Calculated properties

With RPBE, we obtain for a Si•(O₂Si) dangling bond near the Si(110)/SiO2 boundary (1.4 Å into the amorphous SiO2 from interface 1, total charge 0, reaction: among the atoms of Si• + H2S, a step that breaks S-H and forms Si-H) (remark: one path at one site in one model; the reactants have a lower arrangement; not checked against measurements) a formation energy of the initial state from the neutral dangling bond and gas-phase H2S of 1.54 eV.